First-principles data

VMoGeSi3 [Amm2] (pressure: 3 GPa) was studied in r2SCAN, where its electronic density of states near the Fermi level (within about 0.2 eV) equals 0.340 states/eV per atom.
Within SCAN, TaNb3P4 [Pmm2] (remark: doubtful: the k-mesh, or the interpolation on it, may be too coarse) is found to have an electronic density of states near the Fermi level (within about 0.2 eV) of 0.103 states/eV per atom.
In experiments on TiO2 (TiO2(B)), the band gap is 3.0 eV (n-type). Within GW (G0W0 from PBE), TiO2 [P3221] is found to have a computed bandgap energy of 5.61 eV.
Within CHGNet 0.3.0 (machine-learned potential), TaV2MoO6 [R3] (remark: doubtful: it relaxed to a cell whose proportions differ from the given one's by over 8%) is found to have a bulk modulus B of 102 GPa.
cubic Ag2O [Pn-3m] (-1.6% biaxial strain in the (001) plane) was studied in PBEsol, where its lowest zone-centre optic mode frequency (negative when imaginary) equals 41.20 1/cm.
Within WC, Au is found to have an electronic density of states near the Fermi level (within about 0.2 eV) of 0.296 states/eV per atom and a Fermi velocity averaged over the Fermi surface of 13.08 10⁵ m/s.
Within revPBE, ScGe2SbS5 [P3m1] is found to have a directional harmonic mean hole mass ⟨1/mh*⟩⁻¹ of 1.248 m0.
Within GFN1-xTB (tight binding), BN [P-6m2] is found to have a lowest zone-centre optic mode frequency (negative when imaginary) of 10.16 1/cm.